Simulation summary

| compound | space group | functional | shear modulus [GPa] | Young modulus [GPa] |
|---|---|---|---|---|
| Y3Zn4Si4 | Immm | DFT-r2SCAN | 64 | 156 |
| MnRu3 | P63/mmc | DFT-r2SCAN | 133 | 335 |
| Fe3GaGe2 | P6/mmm | DFT-r2SCAN | 78 | 194 |
| KMnS2 | P-1 | DFT-r2SCAN | 13 | 35 |